Relaxed structures from a DFT study of a P vacancy near the interface of Al2O3 on In-terminated InP(001)

They can include metastable forms and reference structures, such as a clean host or a free molecule. Learned potentials proposed many of the starting structures, and made any amorphous part.

A periodic cell (Al58H2In56O98P47, charge -2, net moment 1 μB), relaxed in r2SCAN:
261
Lattice="11.8136 0 0 0 11.8136 0 0.3338 0.4991 31.6408" pbc="T T T"
In 6.468 5.831 0.033
O 7.872 10.849 0.136
In 0.516 0.133 0.168
In 2.682 3.337 0.324
In 10.979 6.481 0.309
In 6.015 11.793 0.519
In 8.93 9.277 1.007
In 2.961 9.066 1.063
P 4.528 4.793 1.517
P 7.458 1.796 1.634
P 1.367 7.372 1.784
P 1.397 1.821 1.924
P 7.553 7.344 1.853
P 10.705 10.773 1.923
P 4.559 10.61 2.141
In 9.629 5.702 2.882
In 5.986 3.394 3.11
In 9.051 0.347 3.213
In 3.06 6.103 3.214
In 11.569 3.429 3.26
In 6.089 8.885 3.334
In 0.176 9.067 3.329
In 2.949 0.419 3.387
P 7.631 4.727 4.553
P 10.46 7.514 4.639
P 7.567 10.553 4.626
P 4.639 1.809 4.672
P 1.619 4.593 4.696
P 10.419 1.731 4.83
P 4.503 7.545 4.774
P 1.635 10.565 4.803
In 6.064 0.218 6.107
In 0.173 6.13 6.144
In 6.103 6.067 6.118
In 9.009 9.028 6.107
In 0.089 0.204 6.219
In 3.105 3.19 6.191
In 8.887 3.214 6.181
In 3.1 9.083 6.25
P 10.453 4.672 7.625
P 7.503 7.61 7.625
P 1.604 1.704 7.655
P 7.475 1.685 7.669
P 4.589 4.658 7.659
P 1.597 7.602 7.686
P 10.431 10.505 7.66
P 4.588 10.595 7.654
In 3.07 0.226 9.13
In 8.97 0.204 9.116
In 0.1 3.188 9.103
In 6.015 3.165 9.147
In 3.09 6.119 9.122
In 8.995 6.145 9.103
In 0.097 9.061 9.147
In 6.033 9.082 9.117
P 4.524 1.709 10.627
P 10.446 1.698 10.588
P 1.567 4.676 10.599
P 7.51 4.672 10.586
P 4.554 7.598 10.601
P 10.444 7.592 10.643
P 1.563 10.569 10.598
P 7.493 10.554 10.616
In 3.01 9.042 12.031
In 6.032 0.246 12.082
In 11.895 0.219 12.098
In 3.027 3.196 12.069
In 8.984 3.2 12.056
In 6.04 6.131 12.09
In 11.915 6.118 12.132
In 8.951 9.069 12.098
P 4.497 10.53 13.449
P 7.499 1.765 13.544
P 4.528 4.654 13.543
P 1.527 1.761 13.554
P 10.437 4.628 13.615
P 1.553 7.633 13.611
P 7.521 7.575 13.614
P 10.385 10.565 13.578
In 6.015 9.156 14.95
In 3.057 12.046 14.882
In 8.937 0.279 15.047
In 5.96 3.166 15.046
In 3.03 6.089 15.023
In 8.983 6.076 15.144
In 11.766 9.022 15.092
In 11.882 3.172 15.155
P 4.637 1.476 16.436
P 4.622 7.57 16.427
P 1.437 10.717 16.351
P 7.272 10.782 16.452
P 10.425 1.634 16.647
P 7.453 4.563 16.618
P 1.588 4.683 16.577
P 10.488 7.458 16.73
In 2.958 9.074 17.455
In 8.809 9.141 17.508
In 3.037 2.92 17.645
In 6.333 6.413 17.944
In 0.343 0.397 18.165
In 8.856 2.979 18.155
In 6.021 0.361 18.445
In 0.375 6.118 18.415
O 1.486 7.892 18.369
O 7.294 8.099 18.581
O 1.496 2.009 18.798
O 7.763 1.421 19.159
O 4.415 3.282 19.172
H 9.629 4.044 19.286
O 2.614 10.131 19.309
O 8.569 10.241 19.359
O 3.367 5.968 19.672
Al 1.265 8.948 19.737
O 4.278 0.654 19.791
O 5.563 10.183 19.83
O 0.688 4.582 19.941
Al 7.089 9.278 19.894
Al 4.578 4.796 19.994
O 6.058 5.795 19.966
O 11.371 9.324 19.973
O 11.495 11.771 20.096
Al 1.087 2.903 20.248
Al 10.051 10.642 20.305
Al 3.924 10.811 20.316
O 11.71 6.957 20.677
Al 4.334 2.206 20.757
Al 7.915 1.421 20.96
O 11.373 2.452 21.034
Al 3.046 6.791 21.131
O 2.235 8.316 21.102
O 6.204 2.169 21.152
O 2.556 2.902 21.249
O 9.478 0.452 21.342
Al 0.407 5.492 21.405
O 7.117 8.217 21.369
Al 6.151 6.703 21.526
Al 10.917 8.337 21.5
O 4.708 4.009 21.6
O 9.529 9.547 21.607
O 8.484 3.06 21.715
Al 11.327 0.767 21.769
O 3.127 10.647 21.998
Al 10.212 3.253 22.144
Al 6.644 3.668 22.138
O 4.492 6.902 22.14
O 2.078 5.643 22.152
O 7.257 11.964 22.167
O 4.231 1.173 22.383
O 10.867 4.888 22.402
O 1.179 0.892 22.562
Al 3.018 4.058 22.594
O 6.86 5.434 22.56
O 9.799 7.39 22.64
Al 2.112 9.252 22.618
Al 8.411 8.572 22.66
O 0.292 9.074 22.667
Al 5.907 1.075 22.841
Al 8.892 11.536 23.02
Al 2.802 12.132 23.01
O 10.784 11.483 23.222
O 10.898 2.344 23.5
O 6.456 2.682 23.604
Al 10.173 6.016 23.64
O 1.544 3.718 23.762
O 2.825 8.106 23.792
O 8.467 9.988 23.84
O 4.075 4.733 23.889
Al 0.949 2.039 23.954
Al 3.732 6.549 23.957
O 7.529 7.708 24.009
Al 11.717 10.232 23.969
O 8.748 1.116 24.206
Al 7.136 6.021 24.25
O 1.724 10.331 24.251
O 8.853 5.195 24.453
O 6.085 0.444 24.627
O 2.724 1.223 24.563
O 11.634 6.354 24.606
Al 7.248 1.751 24.856
Al 1.106 5.098 24.863
O 5.231 6.829 24.854
Al 10.213 1.655 25.133
Al 2.319 8.96 25.26
Al 8.083 8.965 25.258
O 11.995 1.407 25.412
Al 4.946 4.582 25.415
O 6.697 4.774 25.439
O 2.519 5.973 25.383
O 10.919 9.565 25.385
O 6.263 9.574 25.553
O 9.366 7.605 25.754
Al 8.433 4.154 25.907
Al 11.284 7.76 25.885
O 10.122 3.328 26.037
Al 5.309 8.175 26.022
Al 3.645 1.4 26.075
O 4.551 2.977 26.148
Al 6.027 11.241 26.095
O 7.75 2.523 26.319
O 0.979 4.269 26.443
O 1.156 8.321 26.398
O 3.641 8.73 26.381
O 9.654 0.485 26.55
O 8.48 9.767 26.835
Al 10.192 10.517 26.835
O 4.515 11.819 26.762
Al 0.737 0.949 26.974
O 4.378 5.346 27.017
Al 2.509 5.098 27.176
O 11.017 6.532 27.219
Al 9.26 6.682 27.245
O 6.429 7.486 27.241
O 12.027 11.157 27.218
O 2.352 1.443 27.316
Al 11.384 3.579 27.261
O 8.557 5.086 27.438
O 6.887 12.098 27.455
Al 8.347 1.317 27.655
Al 2.503 8.075 27.777
Al 4.705 3.646 27.913
O 11.507 1.96 28.013
O 1.794 6.428 28.149
Al 7.516 8.924 28.19
Al 5.418 6.377 28.283
O 10.723 9.428 28.311
O 2.977 3.794 28.391
O 5.923 9.748 28.547
O 4.816 2.07 28.637
O 4.038 7.548 28.593
O 8.7 7.539 28.615
Al 5.314 12.141 28.574
O 6.009 4.69 28.655
Al 11.951 6.141 28.651
Al 0.359 10.299 28.734
O 11.606 4.405 28.839
O 8.277 2.772 28.932
Al 7.725 4.444 28.887
O 1.944 9.496 28.887
Al 2.994 1.91 28.982
O 9.181 0.469 29.138
Al 10.803 1.101 29.404
O 3.615 11.937 29.352
Al 9.879 8.498 29.603
Al 5.089 8.6 29.565
O 8.352 9.641 29.632
O 11.184 7.086 29.837
O 6.074 7.162 29.914
O 11.837 11.595 29.905
Al 2.945 10.511 30.028
Al 8.007 11.273 30.032
O 1.611 2.085 30.121
O 6.402 12.064 30.062
Al 0.489 3.47 30.227
O 8.063 4.91 30.581
O 10.826 2.408 30.655
O 4.14 9.413 30.737
H 4.101 2.933 30.912
In 8.791 2.952 31.06
O 10.402 8.871 31.243
O 1.193 4.658 31.266
O 2.134 10.87 31.526

A periodic cell (Al58H2In56O98P47, charge +2, net moment 1 μB), relaxed in r2SCAN:
261
Lattice="11.8136 0 0 0 11.8136 0 0.3338 0.4991 31.6408" pbc="T T T"
O 0.031 4.28 0.025
In 6.417 5.58 0.012
H 4.232 1.38 0.054
In 11.518 6.29 0.096
O 7.353 10.508 0.064
In 0.183 11.583 0.315
In 2.9 2.59 0.395
In 5.708 11.803 0.404
In 8.58 8.939 0.58
In 2.886 8.996 0.973
P 4.389 4.492 1.357
P 7.37 1.611 1.563
P 7.263 7.196 1.839
P 1.302 7.303 1.815
P 10.316 10.382 1.772
P 1.248 1.484 1.901
P 4.453 10.474 2.146
In 5.856 3.135 3.024
In 8.845 0.133 3.113
In 2.988 5.86 3.109
In 11.659 3.139 3.269
In 11.754 8.947 3.299
In 2.84 0.154 3.443
In 8.877 5.924 3.368
In 5.925 8.813 3.389
P 10.228 1.587 4.698
P 4.476 1.664 4.655
P 1.482 4.511 4.664
P 7.307 4.451 4.693
P 4.329 7.374 4.71
P 7.426 10.438 4.659
P 10.328 7.46 4.768
P 1.408 10.393 4.797
In 5.916 0.109 6.139
In 11.757 0.132 6.206
In 8.792 3.032 6.23
In 2.974 3.063 6.191
In 5.883 5.987 6.2
In 11.853 5.996 6.21
In 2.93 8.924 6.227
In 8.855 9.002 6.22
P 1.471 1.6 7.639
P 10.323 4.529 7.637
P 7.362 7.503 7.639
P 4.429 10.453 7.621
P 7.346 1.558 7.694
P 4.417 4.539 7.686
P 1.466 7.482 7.707
P 10.321 10.466 7.695
In 11.818 3.083 9.145
In 8.878 6.05 9.123
In 5.906 9 9.14
In 2.961 11.94 9.128
In 5.908 3.081 9.172
In 2.97 6.032 9.178
In 11.812 8.994 9.169
In 8.859 11.943 9.188
P 4.42 1.615 10.618
P 10.359 1.612 10.632
P 1.459 4.586 10.62
P 7.403 4.59 10.603
P 4.458 7.51 10.626
P 10.344 7.51 10.627
P 1.471 10.492 10.613
P 7.381 10.461 10.631
In 2.957 3.129 12.08
In 8.909 3.147 12.083
In 5.968 6.072 12.132
In 11.832 6.066 12.145
In 2.946 8.992 12.056
In 8.877 8.996 12.105
In 5.952 12.002 12.097
In 11.835 11.964 12.148
P 7.434 1.703 13.549
P 4.439 10.477 13.467
P 1.474 1.712 13.575
P 4.457 4.585 13.559
P 10.371 4.58 13.624
P 7.469 7.518 13.635
P 1.49 7.575 13.607
P 10.319 10.48 13.595
In 3.024 12.015 14.898
In 8.909 0.249 15.05
In 3.001 6.074 15.029
In 5.985 9.127 14.961
In 5.931 3.13 15.062
In 11.756 8.986 15.108
In 11.834 3.143 15.166
In 8.937 6.022 15.167
P 4.621 1.434 16.448
P 4.6 7.551 16.428
P 1.397 10.706 16.354
P 7.274 10.736 16.458
P 10.395 1.605 16.645
P 7.405 4.542 16.637
P 1.563 4.66 16.572
P 10.473 7.415 16.733
In 2.975 9.104 17.435
In 8.821 9.108 17.547
In 3.057 2.923 17.662
In 6.331 6.435 17.952
In 8.843 2.971 18.147
In 0.356 0.429 18.162
In 0.466 6.157 18.404
O 1.49 7.941 18.353
In 6.044 0.35 18.452
O 7.287 8.116 18.614
O 1.503 2.04 18.798
O 7.761 1.411 19.158
O 4.448 3.331 19.156
H 9.64 4.034 19.257
O 2.652 10.168 19.28
O 8.605 10.255 19.36
O 3.404 6.023 19.647
Al 1.286 8.999 19.727
O 4.311 0.71 19.77
O 5.612 10.268 19.803
O 0.697 4.637 19.902
Al 7.118 9.319 19.913
Al 4.607 4.843 19.984
O 6.094 5.832 19.972
O 11.394 9.38 19.969
O 11.525 11.82 20.091
Al 1.113 2.956 20.241
Al 10.077 10.695 20.31
Al 3.946 10.87 20.297
O 11.746 7.018 20.647
Al 4.367 2.259 20.747
Al 7.946 1.462 20.964
O 11.408 2.511 21.044
Al 3.092 6.852 21.108
O 2.272 8.37 21.081
O 6.239 2.216 21.15
O 2.59 2.982 21.228
O 9.511 0.505 21.336
Al 0.455 5.555 21.378
O 7.154 8.284 21.404
Al 6.204 6.755 21.519
Al 10.955 8.399 21.499
O 4.755 4.064 21.588
O 9.567 9.621 21.634
Al 11.369 0.818 21.747
O 8.523 3.114 21.701
O 3.158 10.716 21.965
Al 10.248 3.319 22.147
Al 6.695 3.733 22.116
O 2.122 5.704 22.123
O 4.542 6.97 22.121
O 7.299 12.03 22.201
O 4.255 1.237 22.374
O 10.93 4.953 22.384
O 1.212 0.968 22.557
Al 3.074 4.127 22.582
O 6.938 5.502 22.557
O 9.841 7.453 22.643
Al 2.161 9.317 22.588
Al 8.459 8.646 22.696
O 0.343 9.141 22.666
Al 5.935 1.157 22.828
Al 2.828 0.374 23.011
Al 8.946 11.596 23.032
O 10.835 11.562 23.216
O 10.926 2.447 23.532
O 6.51 2.763 23.592
Al 10.274 6.085 23.622
O 1.604 3.792 23.763
O 2.901 8.195 23.77
Al 0.974 2.125 23.937
O 4.148 4.829 23.859
Al 3.817 6.645 23.911
O 8.54 10.058 23.889
Al 11.787 10.321 23.953
O 7.6 7.786 24.077
Al 7.299 6.071 24.226
O 1.804 10.434 24.218
O 8.804 1.153 24.251
O 8.978 5.253 24.463
O 6.085 0.554 24.632
O 2.764 1.318 24.554
O 11.731 6.457 24.576
Al 7.297 1.829 24.836
Al 1.172 5.178 24.84
O 5.294 6.894 24.87
Al 10.266 1.732 25.155
Al 2.427 9.073 25.228
O 2.604 6.046 25.347
Al 8.186 9.05 25.318
O 12.045 1.482 25.414
Al 5.056 4.761 25.37
O 6.812 4.866 25.437
O 11.015 9.66 25.394
O 6.364 9.698 25.645
O 9.48 7.686 25.772
Al 8.524 4.195 25.908
Al 11.407 7.861 25.857
Al 3.683 1.58 26.032
Al 5.441 8.249 26.015
O 4.62 3.145 26.138
O 10.205 3.38 26.093
Al 6.026 11.373 26.088
O 7.81 2.574 26.312
O 3.773 8.857 26.34
O 1.279 8.44 26.385
O 1.039 4.406 26.456
O 9.737 0.549 26.631
O 4.538 12.012 26.808
O 8.63 9.795 26.942
Al 10.311 10.574 26.867
Al 0.799 1.055 26.97
O 4.523 5.537 27.003
Al 2.643 5.254 27.063
O 11.169 6.598 27.179
Al 9.417 6.689 27.203
O 0.302 11.258 27.224
O 2.388 1.651 27.296
Al 11.48 3.665 27.3
O 6.593 7.639 27.304
O 8.671 5.127 27.438
O 6.884 12.177 27.461
Al 8.375 1.337 27.664
Al 2.682 8.237 27.753
Al 4.799 3.856 27.861
O 11.615 2.042 28.09
O 2.034 6.569 28.089
O 3.067 4.004 28.305
Al 5.545 6.519 28.301
Al 7.837 8.856 28.296
O 10.897 9.445 28.335
Al 5.294 0.653 28.546
Al 0.383 6.238 28.525
O 6.127 4.823 28.649
O 4.254 7.808 28.588
O 4.834 2.347 28.723
O 8.953 7.473 28.665
Al 0.507 10.36 28.69
O 2.119 9.655 28.841
Al 2.998 2.216 28.908
O 8.35 2.796 28.886
Al 7.828 4.479 28.87
O 11.72 4.542 28.882
O 6.493 9.812 29.016
O 9.096 12.248 29.212
Al 10.748 1.083 29.349
O 3.583 12.194 29.369
Al 10.181 8.376 29.644
O 11.776 7.374 29.732
Al 5.304 8.708 29.7
O 8.798 9.591 29.856
Al 7.741 11.077 29.91
O 11.89 11.655 29.884
O 6.145 7.174 30.012
Al 3.034 10.697 30.007
O 6.353 12.267 29.981
O 1.916 2.688 30.31
Al 0.339 3.612 30.384
O 10.828 2.348 30.644
O 8.102 4.809 30.614
O 4.252 9.611 30.728
In 8.727 2.777 31
O 10.174 7.993 31.432
O 2.095 10.846 31.485

A periodic cell (Al58H2In56O98P47, charge +3), relaxed in r2SCAN:
261
Lattice="11.8136 0 0 0 11.8136 0 0.3338 0.4991 31.6408" pbc="T T T"
H 4.267 1.404 0.028
O 0.023 4.274 0.026
In 11.533 6.287 0.063
O 7.375 10.549 0.056
In 2.924 2.605 0.348
In 0.159 11.551 0.278
In 5.715 0.006 0.381
In 8.591 8.955 0.532
In 2.878 8.98 0.945
P 4.387 4.493 1.353
P 7.375 1.625 1.555
P 1.295 7.294 1.812
P 7.154 7.281 1.768
P 10.313 10.377 1.765
P 1.346 1.389 1.853
P 4.45 10.47 2.101
In 5.842 3.121 3.01
In 8.822 0.119 3.083
In 3.001 5.873 3.094
In 11.766 8.961 3.283
In 5.876 8.867 3.406
In 2.898 0.099 3.463
In 0.183 2.772 3.545
In 8.523 6.267 3.578
P 10.196 1.543 4.731
P 4.486 1.663 4.669
P 7.282 4.438 4.707
P 1.515 4.531 4.696
P 4.323 7.373 4.719
P 7.428 10.445 4.668
P 10.338 7.478 4.774
P 1.409 10.385 4.808
In 5.923 0.111 6.163
In 3.006 3.056 6.236
In 5.853 5.987 6.243
In 11.826 5.978 6.249
In 2.926 8.919 6.249
In 8.808 3.057 6.266
In 8.852 9.023 6.254
In 11.759 11.908 6.256
P 1.473 1.595 7.648
P 7.36 7.503 7.646
P 4.43 10.451 7.627
P 7.354 1.567 7.699
P 4.417 4.536 7.726
P 10.321 4.528 7.677
P 1.455 7.474 7.711
P 10.316 10.456 7.734
In 2.965 11.934 9.148
In 5.919 3.076 9.205
In 11.828 3.07 9.177
In 2.957 6.035 9.207
In 8.866 6.06 9.156
In 5.903 9.001 9.159
In 11.815 8.981 9.203
In 8.854 11.952 9.217
P 4.42 1.611 10.629
P 10.36 1.61 10.649
P 1.456 4.583 10.638
P 7.403 4.591 10.623
P 4.455 7.511 10.635
P 10.341 7.506 10.648
P 1.472 10.491 10.623
P 7.378 10.461 10.641
In 2.96 3.127 12.099
In 8.912 3.147 12.106
In 2.946 8.992 12.075
In 8.874 9 12.126
In 5.951 12.001 12.117
In 5.963 6.075 12.152
In 11.829 6.061 12.171
In 11.836 11.959 12.17
P 4.439 10.476 13.476
P 1.473 1.712 13.582
P 7.433 1.702 13.557
P 4.456 4.586 13.569
P 10.37 4.578 13.639
P 7.467 7.519 13.643
P 1.489 7.575 13.616
P 10.318 10.48 13.606
In 3.024 12.015 14.908
In 2.999 6.075 15.042
In 5.985 9.129 14.974
In 8.909 0.251 15.063
In 5.931 3.131 15.075
In 11.755 8.984 15.122
In 11.834 3.141 15.182
In 8.935 6.023 15.18
P 4.599 7.551 16.432
P 1.398 10.705 16.354
P 4.62 1.434 16.45
P 7.273 10.737 16.463
P 7.405 4.542 16.641
P 1.561 4.662 16.577
P 10.397 1.603 16.654
P 10.471 7.415 16.738
In 2.976 9.105 17.44
In 8.822 9.111 17.554
In 3.056 2.923 17.663
In 6.331 6.437 17.954
In 0.361 0.424 18.166
In 8.846 2.974 18.153
O 1.484 7.946 18.348
In 0.465 6.161 18.409
In 6.042 0.352 18.457
O 7.282 8.12 18.612
O 1.501 2.041 18.796
O 7.76 1.413 19.155
O 4.448 3.335 19.151
H 9.644 4.043 19.255
O 2.643 10.176 19.276
O 8.598 10.26 19.361
O 3.401 6.028 19.64
Al 1.277 9.003 19.723
O 4.306 0.715 19.765
O 5.605 10.273 19.798
O 0.696 4.64 19.899
Al 7.111 9.324 19.912
Al 4.604 4.847 19.979
O 6.092 5.835 19.97
O 11.382 9.38 19.959
O 11.525 11.818 20.091
Al 1.11 2.958 20.238
Al 10.071 10.699 20.307
Al 3.939 10.875 20.293
O 11.745 7.021 20.641
Al 4.364 2.264 20.742
Al 7.944 1.465 20.961
O 11.404 2.513 21.037
O 6.236 2.218 21.144
Al 3.09 6.858 21.101
O 2.269 8.376 21.074
O 2.588 2.986 21.223
O 9.508 0.508 21.332
Al 0.456 5.56 21.374
O 7.149 8.29 21.402
Al 6.202 6.759 21.515
Al 10.949 8.402 21.492
O 4.753 4.069 21.583
O 9.565 9.628 21.634
Al 11.366 0.821 21.742
O 8.519 3.119 21.694
O 3.154 10.721 21.961
Al 10.244 3.324 22.137
Al 6.691 3.737 22.107
O 2.122 5.71 22.121
O 4.539 6.975 22.117
O 7.297 12.034 22.199
O 4.251 1.243 22.368
O 10.93 4.956 22.378
O 1.208 0.973 22.551
Al 3.072 4.131 22.576
O 6.938 5.506 22.552
O 9.836 7.457 22.638
Al 2.158 9.321 22.581
Al 8.454 8.651 22.691
O 0.339 9.146 22.656
Al 5.931 1.164 22.818
Al 2.824 0.381 23.002
Al 8.943 11.599 23.027
O 10.831 11.57 23.217
O 10.921 2.456 23.526
O 6.506 2.77 23.585
Al 10.274 6.088 23.612
O 1.602 3.798 23.758
O 2.895 8.197 23.764
Al 0.969 2.132 23.926
O 4.144 4.832 23.853
Al 3.813 6.648 23.9
O 8.536 10.063 23.886
Al 11.783 10.324 23.944
O 7.595 7.789 24.075
Al 7.304 6.071 24.218
O 1.797 10.436 24.215
O 8.8 1.155 24.251
O 2.761 1.32 24.548
O 8.981 5.257 24.461
O 6.077 0.562 24.627
O 11.728 6.462 24.572
Al 7.292 1.836 24.826
Al 1.17 5.184 24.832
O 5.286 6.892 24.867
Al 10.265 1.738 25.142
Al 2.421 9.075 25.221
O 2.602 6.049 25.345
Al 8.183 9.053 25.31
O 12.042 1.492 25.406
Al 5.056 4.771 25.36
O 6.813 4.873 25.434
O 11.011 9.661 25.386
O 6.361 9.702 25.642
O 9.473 7.693 25.77
Al 11.403 7.864 25.848
Al 8.522 4.197 25.901
Al 3.687 1.585 26.018
Al 5.437 8.252 26.001
O 4.62 3.151 26.133
O 10.198 3.38 26.093
Al 6.024 11.377 26.077
O 7.802 2.578 26.307
O 3.77 8.859 26.334
O 1.276 8.442 26.384
O 1.036 4.414 26.452
O 9.738 0.552 26.631
O 4.538 12.018 26.805
O 8.624 9.801 26.939
Al 10.308 10.576 26.851
Al 0.805 1.056 26.953
O 4.523 5.54 27.001
Al 2.642 5.255 27.053
O 11.162 6.6 27.173
Al 9.412 6.691 27.196
O 0.3 11.261 27.21
O 2.392 1.652 27.285
Al 11.48 3.666 27.291
O 6.588 7.646 27.302
O 8.666 5.13 27.435
O 6.885 12.173 27.457
Al 8.372 1.341 27.646
Al 2.682 8.235 27.74
Al 4.798 3.859 27.853
O 11.627 2.045 28.084
O 2.037 6.569 28.085
O 3.064 4.005 28.301
Al 5.538 6.521 28.288
Al 7.83 8.852 28.275
O 10.892 9.443 28.321
Al 5.292 0.66 28.53
Al 0.384 6.237 28.508
O 4.252 7.811 28.585
O 4.833 2.353 28.721
O 6.122 4.827 28.655
O 8.947 7.478 28.661
Al 0.508 10.35 28.663
O 2.121 9.653 28.829
Al 2.997 2.218 28.893
O 8.348 2.798 28.875
Al 7.823 4.48 28.86
O 11.716 4.544 28.879
O 6.508 9.809 29.027
O 9.093 12.257 29.21
Al 10.752 1.078 29.323
O 3.58 12.201 29.366
Al 10.182 8.372 29.632
O 11.781 7.382 29.715
Al 5.305 8.709 29.691
O 8.815 9.598 29.873
Al 7.746 11.087 29.895
O 11.887 11.644 29.862
O 6.141 7.174 30.01
Al 3.032 10.698 29.988
O 6.351 12.269 29.967
O 1.921 2.692 30.311
Al 0.335 3.612 30.377
O 10.837 2.331 30.639
O 8.101 4.796 30.611
O 4.253 9.615 30.718
In 8.732 2.752 30.971
O 10.166 7.964 31.43
O 2.087 10.831 31.469
In 6.729 6.044 31.621
